First-principles data

## amorphous Ga-Zn-O with Ga:Zn = 1:2, O atom (bonded to 4 Zn; 2.90 Å from the defect) at an O vacancy with one H 2.6 Å away (charge -1; as H on metal; the missing O was bonded to 4 Zn; the metals nearest to the vacant site are Zn at 1.5 Å, Zn at 1.6 Å, Zn at 1.8 Å, Zn at 2.1 Å and Zn at 3.5 Å)
r2SCAN meta-GGA results
remark: not checked against measurements; a learned potential made the glass; metals trap two of the electrons, and in HSE06 such forms are almost never as stable as charge +1; without the cell's charged background, about 0.2 eV higher per unit of positive charge; with the core hole its sign may differ
initial-state O 1s binding-energy shift (relative to its element's mean in the defect-free film): -0.57 eV
initial-state O 1s binding-energy shift (relative to the same atom without the defect): -0.16 eV

## reaction Ru(EtCp)(dmpd)* + O* → Ru(cyclo[C(CH2CH3)CCHCHCH])(dmpd)* + OH* on Ru(10-15) precovered with 5.9 O per nm², 1.69 nm² cell, dmpd: 2,4-dimethylpentadienyl
rev-vdW-DF2 results
remark: this method missed its lab check on clean surfaces' barriers; the barrier may be far too high, as the path may not begin at the reactant's lowest pose; the layer rearranges into a higher form than its reference, and a lower one may exist; the search may have missed a lower arrangement of the layer; the clean surface was searched harder than the layer; the clean surface's cell may differ in width; it binds differently on the clean surface
energy of the transition state less that on the clean surface, both relative to the gas: 1.99 eV

## the reaction MoCp(CO)2(NO)* → Mo(cyclo[CCHCHCHCH])(CO)2(NO)* + H* on Mo(321) precovered with 10.8 NH per nm², 1.67 nm² cell
RPBE//rev-vdW-DF2 results
remark: the barrier may be far too high, as the path may not begin at the reactant's lowest pose
energy of the transition state relative to the gas-phase reactant: 1.82 eV

## Hf1 O4 Zr1 (space group Pc, no. 7), fluorine–titanium defect pair (F$_\text{O}$–Ti$_\text{Hf}$), ordered alloy, lowest-energy configuration for each charge state
r2SCAN meta-GGA results
remark: not checked against measurements
lowest principal value of the elastic dipole (positive if it expands the crystal) (charge +1, Fermi level at the valence band top): -9.7 eV
middle principal value of the elastic dipole (positive if it expands the crystal) (charge +1, Fermi level at the valence band top): -4.6 eV
highest principal value of the elastic dipole (positive if it expands the crystal) (charge +1, Fermi level at the valence band top): -0.6 eV

## non-crystalline In–Ga–Zn oxide with [In]:[Ga]:[Zn] = 5:1:6, Zn atom (neighbours O at 1.83, 1.90 and 1.91 Å; nearest metal Ga at 2.82 Å; 2.56 Å from the defect) at an O vacancy (charge +2; the missing O was bonded to 4 Zn; nearest metals Zn at 2.5 Å, Zn at 2.6 Å, Zn at 2.6 Å, Zn at 2.9 Å and Zn at 3.0 Å)
LAK ΔSCF on r2SCAN geometries results
remark: not checked against measurements; a learned potential made the glass; without the cell's charged background, about 0.2 eV higher per unit of positive charge
core-level Zn 2p binding-energy shift (relative to its element's mean in the defect-free film): 0.59 eV

## MFM capacitor of tetragonal (P4mm) PbZr$_{0.5}$Ti$_{0.5}$O$_{3}$ (001) with its Ir-terminated IrAl(001) top and bottom electrodes shorted, 17 cation planes thick, ending in (Zr,Ti)O2, ordered alloy, CsCl-type IrAl strained to fit the film, abrupt single-domain model, planes counted from the interface that the polarization points away from
r2SCAN+rVV10 results
remark: not checked against measurements; the electrode is strained by up to 5.7%
mean cation Bader charge in cation plane 7: 2.46 e
mean cation Bader charge in cation plane 8: 1.40 e
mean cation Bader charge in cation plane 9: 2.46 e
mean cation Bader charge in cation plane 10: 1.40 e
mean cation Bader charge in cation plane 11: 2.46 e
mean cation Bader charge in cation plane 12: 1.40 e

## coherent Si$_{0.5}$Ge$_{0.5}$/Si(001) heterostructure with Si$_{0.5}$Ge$_{0.5}$ strained to the substrate, Si atom (bonded to 2 Si at 2.35 to 2.61 Å and 2 Ge at 2.40 to 2.48 Å; 2.0 Å from the defect's centre; 4.6 Å into the Si0.5Ge0.5 from the interface) at a Si vacancy (charge -2; 3.5 Å into the Si0.5Ge0.5 from the interface) in a stack
HSE06 ΔSCF results
remark: atoms' shifts narrowly missed their lab check; one small model of the interface; the frozen core made Si's shifts 12% too large in test molecules
core-level Si 2p binding-energy shift (relative to the mean line inside the Si0.5Ge0.5 without the defect): -0.70 eV

## Ti diffusion along the Σ5 (210)[001] symmetric tilt grain boundary in bcc W
r2SCAN meta-GGA results
remark: this method missed its lab check
migration barrier of the pair of substitutional Ti and a vacancy on W sites (along [1-20]): 3.64 eV
migration barrier of the Ti interstitial or interstitialcy (along [001]): 0.43 eV

## unsupported 6-cation-layer slab model of the (111) surface of cubic fluorite CeO$_{2}$ (Fm-3m), 1×2 cell, bare, 1 Hf_Ce per 102 Å² cell, dopants in the middle layers
LDA on r2SCAN+rVV10 geometries results
remark: not checked against measurements
solution energy (taking up monoclinic HfO2 and giving off fluorite CeO2): 0.796 eV per Hf
magnitude of the change on doping in the vacuum-level step: 0.00 eV

## amorphous In-Zn-O with In:Zn = 1:2, O atom (bonded to 1 In and 3 Zn; 3.18 Å from the defect) at interstitial H (charge +1; as a hydroxyl; nearest metals Zn at 2.3 Å, Zn at 2.5 Å, In at 2.7 Å, In at 2.7 Å and In at 2.7 Å)
LAK on r2SCAN geometries results
remark: such values missed their lab check; a learned potential made the glass
quadrupole coupling C_Q of ¹⁷O: -0.95 MHz

## oxygen vacancy (V_O) in the vicinity of the SiO$_{2}$/Ge(001) interface, 0.5 Å into the amorphous SiO2 from interface 1, total charge 0, reaction: Si-Ge + H2O → Si-OH + H-Ge
r2SCAN meta-GGA results
remark: one path at one site in one model; may include a change elsewhere in the stack; more than one step, with one saddle converged; not checked against measurements
energy of the transition state relative to the neutral site alone and H2O in the gas: 0.62 eV

## reaction of HF$_{2}$⁻ with SiF$_{3}$-CH$_{2}$NH$_{2}$ in water that breaks the Si-C bond (cluster model of an as-made or post-plasma low-k film), 1 M etchant, 3 more waters treated explicitly, associative channel
r2SCAN-D4/SMD//B3LYP-D4 results
remark: this method missed its lab check; the change with temperature is unreliable
log10 of the Eyring rate per bond in s⁻¹ (80 °C, 1 mol/L of etchant): -3.2

## surface step SiH$_{2}$OC(CF$_{3}$)(CHC(CF$_{3}$)(O))* → SiHOC(CF$_{3}$)(CHC(CF$_{3}$)(O))* + H* on the Ir(100) surface
optB88-vdW//rev-vdW-DF2 results
remark: the same calculation in rev-vdW-DF2 missed its lab check; no saddle was found on the path
energy of the proposed path's top above the adsorbed reactant: 0.08 eV

## Si vacancy near the SiO$_{2}$/4H-SiC(1$\bar{1}$00) interface, 2.8 Å inside the 4H-SiC as measured from interface 1, site with 4 bonds to C
r2SCAN meta-GGA results
remark: one site in one model; the same calculation in HSE06 missed its lab check
transition level above valence band of 4H-SiC (-1/-2): 1.88 eV
transition level above valence band of 4H-SiC (-2/-3): 2.53 eV

## I/InP(110) with 12.2 I atoms nm⁻² adsorbed on the originally clean surface, surface unit cell of 1.47 nm²
r2SCAN+rVV10 results
remark: a lower structure may exist; a rebuilt layer, which a real surface needn't reach; from a provisional projection
mean ICOHP of the intact back bonds to P before the modification (surface In bonded to 1 I of the added atoms): -4.36 eV
mean ICOHP of the intact back bonds to P after the modification (surface In bonded to 1 I of the added atoms): -4.12 eV

## non-crystalline In–Ga–Zn oxide with [In]:[Ga]:[Zn] = 1:4:1, O atom (of those within 4 Å) whose 1s level changes most at an O vacancy holding one H (charge +1)
HSE06 ΔSCF on r2SCAN geometries results
remark: not checked against measurements; a learned potential made the glass; some sites include a lasting rearrangement of the glass
scatter (1σ) of the core-level O 1s binding-energy shift (over 24 sites): 0.49 eV